Simulation summary

| Crystal | Case | Theory | Remark | ¹⁷O QCC (C_Q) [MHz] | Asymmetry parameter η of the electric field gradient tensor |
|---|---|---|---|---|---|
| amorphous multicomponent oxide with In, Ga and Zn cations in a mole ratio of 2:3:1 | O atom (bonded to 2 Ga and 1 Zn at 1.81 to 2.11 Å), melt-quench model no. 3, without defects | r²SCAN | such values missed their lab check; a learned potential made the glass | -4.25 | 0.71 |